Sr<sub>2</sub>ZnRhO<sub>6</sub> [I4/m, tetragonal] / DFT (r2SCAN) / average Bader charge of Sr: 1.64 e / average Bader charge of Zn: 1.44 e / average Bader charge of Rh: 1.97 e / average Bader charge of O: -1.11 e